{"formula": "Bi4S3Te3", "case": "2D form, uniaxial strain εyy = +3%, y in-plane and ⊥ shortest lattice vector", "xc": "DFT-LDA", "mh* (harmonic average over directions) [m₀]": 0.635}
{"formula": "trigonal MgCd2Te3", "sg": "No. 156", "case": "+2% equibiaxial strain in (0001)", "xc": "HSE06@PBE", "calculated lowest direct band-gap energy E_dir [eV]": 1.693}